Formula  Case  Theory  Remark  E_ads of the molecule (negative = bound) [eV]
amorphous SiO2 with 4.1 OH per nm²  HfCl4 adsorbed on a full inhibitor layer of octylphosphonic acid (bound by OctPO3H2 + OH* → PC8H18O3* + H2O; 4.1 per nm²), 1.45 nm² cell  rev-vdW-DF2//r2SCAN+rVV10  not checked against measurements; one patch of a glass that a learned potential made; the slab has a lower form  -0.43